Computed values

AlAs (R-3m) by DFT-r2SCAN => crystal density 4.650 g/cc, avg. NN distance rNN 2.630 Å, a-axis length 3.719 Å, unit-cell parameter c 9.117 Å, mean As-site bond distance (CN = 12) 3.174 Å [lab value: AlAs (sphalerite, F-43m): density 3.732 g/cm³ (293 K, X-ray density)]